Compound	Space group	Theory	Remark	Maximum zone-center phonon frequency (no LO-TO splitting) [1/cm]
MgZrAu2Si2	P-6m2	DFT-PBEsol	without LO-TO splitting	339